Calculated properties

Q: What does BEEF-vdW give for a 2D sheet of PtSSe in C2/m, #12 (2 layers)?
A: The valence band maximum below the vacuum level is 5.7 eV.

Q: What does MS0 give for ordered TiTa₀.₅Nb₀.₅Co₂Al₂ in Cm, #8 (remark: doubtful: it includes the strain energy of another functional's geometry)?
A: The ΔEf is -0.4 eV per atom.